DFT results

Calculations on the reaction Hf* + 4 F* + 3 HNMe2(g) → Hf vacancy + HfF(NMe2)3(g) + 3 HF(g) at a top Hf atom (originally bonded to 6 F; already out on the surface, 6.3 Å from its lattice site) on fluorinated monoclinic HfO2(-111) surface at a F coverage of 18.3 nm⁻² (in a rebuilt form of the surface, 1.31 nm² cell) with HSE06-D3(BJ)//r2SCAN+rVV10 (remark: r2SCAN+rVV10 missed its lab check on which materials etch; the last uptake includes an O atom's return to its site; the surface has many rebuilt forms, and lower ones may exist; the surface is metastable, as it has a lower form) yield an overall reaction energy per atom removed of 5.73 eV.